compound; space group; case; theory; result; measured
intermetallic TaNbPt8; #65; -; PET-OMAD-S (machine-learned potential); "isotropic shear modulus μ (Hill approximation) 81.77 GPa; isotropic Young's modulus in the Voigt–Reuss–Hill (VRH) scheme 221.7 GPa; Voigt-Reuss-Hill Poisson ratio ν_VRH 0.356; polycrystalline longitudinal sound velocity 4.295 km/s; polycrystalline shear wave velocity 2.032 km/s; Debye temperature derived from elastic moduli 273.7 K"; -
beryllium oxide BeO; #225; -; GGA-PBEsol; "isotropic shear modulus μ (Hill approximation) 165.6 GPa; isotropic Young's modulus in the Voigt–Reuss–Hill (VRH) scheme 407.9 GPa; elastic modulus C11 338.5 GPa; elastic modulus C12 211.2 GPa; elastic modulus C44 307.0 GPa"; BeO (P63mc): shear modulus = 143 GPa (density 2.84 g/cm3, not fully dense), Young's modulus = 345 GPa
B2AsBi; #160; -; GGA-PBEsol; "isotropic shear modulus μ (Hill approximation) 82.32 GPa; isotropic Young's modulus in the Voigt–Reuss–Hill (VRH) scheme 195.2 GPa; elastic modulus C11 218.2 GPa; elastic modulus C12 48.90 GPa; elastic modulus C13 36.26 GPa; elastic modulus C33 251.8 GPa"; -
silver lithium tungsten oxide AgLiWO4; #82; on the lattice of NaLiWO4; GGA-PBEsol; "isotropic shear modulus μ (Hill approximation) 10.59 GPa; isotropic Young's modulus in the Voigt–Reuss–Hill (VRH) scheme 28.83 GPa; elastic modulus C11 47.47 GPa; elastic modulus C12 21.64 GPa; elastic modulus C13 32.36 GPa"; -
SrGeP2O8; C2/m; -; GGA-PBEsol; "isotropic shear modulus μ (Hill approximation) 55.97 GPa; isotropic Young's modulus in the Voigt–Reuss–Hill (VRH) scheme 136.8 GPa; Voigt-Reuss-Hill Poisson ratio ν_VRH 0.222; polycrystalline longitudinal sound velocity 6.286 km/s; polycrystalline shear wave velocity 3.757 km/s"; -
TeAsBr; #156; -; vdW-DF-cx; "isotropic shear modulus μ (Hill approximation) 21.10 GPa; isotropic Young's modulus in the Voigt–Reuss–Hill (VRH) scheme 53.13 GPa; energy per atom referenced to the C2/m structure -38.72 meV/atom; Voigt-Reuss-Hill Poisson ratio ν_VRH 0.259"; -
C20H12N4S4; #15; -; r²SCAN+D3(BJ); "isotropic shear modulus μ (Hill approximation) 6.44 GPa; isotropic Young's modulus in the Voigt–Reuss–Hill (VRH) scheme 16.56 GPa; Voigt-Reuss-Hill Poisson ratio ν_VRH 0.286"; -
intermetallic Co5Pt4Ni; #156; -; EAM (force field); "isotropic shear modulus μ (Hill approximation) 59.24 GPa; isotropic Young's modulus in the Voigt–Reuss–Hill (VRH) scheme 162.5 GPa; elastic modulus C11 295.7 GPa; elastic modulus C12 191.5 GPa; elastic modulus C13 156.0 GPa; elastic modulus C33 296.0 GPa"; -
calcium tin chloride CaSnCl6; #149; -; r2SCAN meta-GGA; "isotropic shear modulus μ (Hill approximation) 13.17 GPa; isotropic Young's modulus in the Voigt–Reuss–Hill (VRH) scheme 34.01 GPa; elastic modulus C11 41.53 GPa; elastic modulus C12 16.86 GPa; elastic modulus C13 19.76 GPa"; -
titanium palladium silicide Ti3Pd4Si4; #71; -; r2SCAN meta-GGA; "isotropic shear modulus μ (Hill approximation) 79.65 GPa; isotropic Young's modulus in the Voigt–Reuss–Hill (VRH) scheme 207.6 GPa; Voigt-Reuss-Hill Poisson ratio ν_VRH 0.303; polycrystalline longitudinal sound velocity 6.402 km/s; polycrystalline shear wave velocity 3.405 km/s; Debye temperature derived from elastic moduli 459.5 K"; -
InSbO4; #65; on the lattice of BiSbO4; CHGNet 0.3.0 (machine-learned potential); "isotropic shear modulus μ (Hill approximation) 39.71 GPa; isotropic Young's modulus in the Voigt–Reuss–Hill (VRH) scheme 101.3 GPa; Voigt-Reuss-Hill Poisson ratio ν_VRH 0.276; polycrystalline longitudinal sound velocity 4.760 km/s; polycrystalline shear wave velocity 2.649 km/s; Debye temperature derived from elastic moduli 358.5 K"; -
Ta3GaC2; P63/mmc; -; PET-OMAD-S (machine-learned potential); "isotropic shear modulus μ (Hill approximation) 111.9 GPa; isotropic Young's modulus in the Voigt–Reuss–Hill (VRH) scheme 285.6 GPa; elastic modulus C11 335.6 GPa; elastic modulus C12 120.7 GPa; elastic modulus C13 171.1 GPa; elastic modulus C33 319.1 GPa"; -
intermetallic FeCoNi3; #63; -; PET-OMat-S (machine-learned potential); "isotropic shear modulus μ (Hill approximation) 92.15 GPa; isotropic Young's modulus in the Voigt–Reuss–Hill (VRH) scheme 236.4 GPa; Voigt-Reuss-Hill Poisson ratio ν_VRH 0.283; polycrystalline longitudinal sound velocity 5.878 km/s; polycrystalline shear wave velocity 3.234 km/s; Debye temperature derived from elastic moduli 483.1 K"; -
tantalum molybdenum silicide TaMoSi; #62; -; PET-OMat-S (machine-learned potential); "isotropic shear modulus μ (Hill approximation) 100.6 GPa; isotropic Young's modulus in the Voigt–Reuss–Hill (VRH) scheme 261.8 GPa; Voigt-Reuss-Hill Poisson ratio ν_VRH 0.301; polycrystalline longitudinal sound velocity 5.702 km/s; polycrystalline shear wave velocity 3.040 km/s; Debye temperature derived from elastic moduli 405.5 K"; -
LaRu2CP; #63; -; SevenNet-0 (machine-learned potential); "isotropic shear modulus μ (Hill approximation) 29.46 GPa; isotropic Young's modulus in the Voigt–Reuss–Hill (VRH) scheme 83.54 GPa; Voigt-Reuss-Hill Poisson ratio ν_VRH 0.418; polycrystalline longitudinal sound velocity 5.081 km/s; polycrystalline shear wave velocity 1.911 km/s; Debye temperature derived from elastic moduli 257.2 K"; -
La2CrIr3P4; P-4m2; -; MACE-MPA-0 (machine-learned potential); "isotropic shear modulus μ (Hill approximation) 58.81 GPa; isotropic Young's modulus in the Voigt–Reuss–Hill (VRH) scheme 153.6 GPa; elastic modulus C11 218.6 GPa; elastic modulus C12 76.55 GPa; elastic modulus C13 96.25 GPa; elastic modulus C33 212.3 GPa"; -
Al4N2AsSb; Pmm2; -; PET-OMAD-S (machine-learned potential); "isotropic shear modulus μ (Hill approximation) 36.53 GPa; isotropic Young's modulus in the Voigt–Reuss–Hill (VRH) scheme 95.91 GPa; Voigt-Reuss-Hill Poisson ratio ν_VRH 0.313; polycrystalline longitudinal sound velocity 5.674 km/s; polycrystalline shear wave velocity 2.961 km/s; Debye temperature derived from elastic moduli 386.9 K"; -
barium gallium silver oxide Ba2GaAgO4; #123; -; r2SCAN meta-GGA; "isotropic shear modulus μ (Hill approximation) 36.57 GPa; isotropic Young's modulus in the Voigt–Reuss–Hill (VRH) scheme 97.50 GPa; elastic modulus C11 157.7 GPa; elastic modulus C12 76.05 GPa; elastic modulus C13 65.15 GPa"; -
Cs2PuO2F4; #12; -; SevenNet-0 (machine-learned potential); "isotropic shear modulus μ (Hill approximation) 8.73 GPa; isotropic Young's modulus in the Voigt–Reuss–Hill (VRH) scheme 22.99 GPa; Voigt-Reuss-Hill Poisson ratio ν_VRH 0.316; polycrystalline longitudinal sound velocity 2.466 km/s; polycrystalline shear wave velocity 1.278 km/s; Debye temperature derived from elastic moduli 153.6 K"; -
cesium cadmium antimonide CsCdSb; #186; -; MACE-MPA-0 (machine-learned potential); "isotropic shear modulus μ (Hill approximation) 6.83 GPa; isotropic Young's modulus in the Voigt–Reuss–Hill (VRH) scheme 18.16 GPa; elastic modulus C11 41.71 GPa; elastic modulus C12 17.31 GPa; elastic modulus C13 3.21 GPa; elastic modulus C33 33.41 GPa"; -
HgPb2Sn3Te5Se; Cm; -; PET-MAD-S 1.6 (machine-learned potential); "isotropic shear modulus μ (Hill approximation) 16.95 GPa; isotropic Young's modulus in the Voigt–Reuss–Hill (VRH) scheme 43.98 GPa; Voigt-Reuss-Hill Poisson ratio ν_VRH 0.297; polycrystalline longitudinal sound velocity 2.843 km/s; polycrystalline shear wave velocity 1.527 km/s; Debye temperature derived from elastic moduli 159.7 K"; -
Cu2GeSeS2; Cc; -; r2SCAN meta-GGA; "isotropic shear modulus μ (Hill approximation) 34.32 GPa; isotropic Young's modulus in the Voigt–Reuss–Hill (VRH) scheme 89.56 GPa; Voigt-Reuss-Hill Poisson ratio ν_VRH 0.305; polycrystalline longitudinal sound velocity 4.984 km/s; polycrystalline shear wave velocity 2.642 km/s"; -
Sn4Zr4CN; #12; -; PET-OMat-S (machine-learned potential); "isotropic shear modulus μ (Hill approximation) 37.64 GPa; isotropic Young's modulus in the Voigt–Reuss–Hill (VRH) scheme 99.58 GPa; Voigt-Reuss-Hill Poisson ratio ν_VRH 0.323; polycrystalline longitudinal sound velocity 4.435 km/s; polycrystalline shear wave velocity 2.269 km/s; Debye temperature derived from elastic moduli 280.4 K"; -
In4HgTe3; P2/c; -; PET-OMat-S (machine-learned potential); "isotropic shear modulus μ (Hill approximation) 7.43 GPa; isotropic Young's modulus in the Voigt–Reuss–Hill (VRH) scheme 20.51 GPa; Voigt-Reuss-Hill Poisson ratio ν_VRH 0.379; polycrystalline longitudinal sound velocity 2.348 km/s; polycrystalline shear wave velocity 1.036 km/s; Debye temperature derived from elastic moduli 110.5 K"; -
Cr4Zn2CN; P-3m1; -; PET-OMat-S (machine-learned potential); "isotropic shear modulus μ (Hill approximation) 86.79 GPa; isotropic Young's modulus in the Voigt–Reuss–Hill (VRH) scheme 215.4 GPa; elastic modulus C11 244.2 GPa; elastic modulus C12 52.26 GPa; elastic modulus C13 104.8 GPa; elastic modulus C33 241.3 GPa"; -
Ca2Ir4ZnSi3; P-4m2; -; SevenNet-l3i5 (machine-learned potential); "isotropic shear modulus μ (Hill approximation) 38.77 GPa; isotropic Young's modulus in the Voigt–Reuss–Hill (VRH) scheme 107.3 GPa; elastic modulus C11 205.2 GPa; elastic modulus C12 124.2 GPa; elastic modulus C13 130.8 GPa; elastic modulus C33 206.3 GPa"; -
Ta4Fe2NiPdSn4; #82; -; MACE-MPA-0 (machine-learned potential); "isotropic shear modulus μ (Hill approximation) 60.04 GPa; isotropic Young's modulus in the Voigt–Reuss–Hill (VRH) scheme 162.8 GPa; elastic modulus C11 280.0 GPa; elastic modulus C12 142.7 GPa; elastic modulus C13 138.2 GPa; elastic modulus C33 291.1 GPa"; -
iron carbide Fe3C2; #63; -; SevenNet-l3i5 (machine-learned potential); "isotropic shear modulus μ (Hill approximation) 88.69 GPa; isotropic Young's modulus in the Voigt–Reuss–Hill (VRH) scheme 240.9 GPa; Voigt-Reuss-Hill Poisson ratio ν_VRH 0.358; polycrystalline longitudinal sound velocity 7.370 km/s; polycrystalline shear wave velocity 3.464 km/s; Debye temperature derived from elastic moduli 566.4 K"; -
intermetallic La2PtAu; #26; -; PET-OMat-S (machine-learned potential); "isotropic shear modulus μ (Hill approximation) 19.95 GPa; isotropic Young's modulus in the Voigt–Reuss–Hill (VRH) scheme 54.97 GPa; Voigt-Reuss-Hill Poisson ratio ν_VRH 0.378; polycrystalline longitudinal sound velocity 3.121 km/s; polycrystalline shear wave velocity 1.383 km/s; Debye temperature derived from elastic moduli 155.6 K"; -
intermetallic TiCu6Al6; #71; -; EAM (force field); "isotropic shear modulus μ (Hill approximation) 23.53 GPa; isotropic Young's modulus in the Voigt–Reuss–Hill (VRH) scheme 64.68 GPa; Voigt-Reuss-Hill Poisson ratio ν_VRH 0.374; polycrystalline longitudinal sound velocity 4.854 km/s; polycrystalline shear wave velocity 2.175 km/s; Debye temperature derived from elastic moduli 295.0 K"; -
Ag2Ni; P-3m1; -; PET-OMat-S (machine-learned potential); "isotropic shear modulus μ (Hill approximation) 36.51 GPa; isotropic Young's modulus in the Voigt–Reuss–Hill (VRH) scheme 98.86 GPa; elastic modulus C11 178.3 GPa; elastic modulus C12 88.51 GPa; elastic modulus C13 74.04 GPa; elastic modulus C33 184.0 GPa"; -
Mg3La3CoPd2; P-62m; -; PET-OMat-S (machine-learned potential); "isotropic shear modulus μ (Hill approximation) 15.08 GPa; isotropic Young's modulus in the Voigt–Reuss–Hill (VRH) scheme 41.48 GPa; elastic modulus C11 65.51 GPa; elastic modulus C12 43.08 GPa; elastic modulus C13 54.51 GPa; elastic modulus C33 76.06 GPa"; -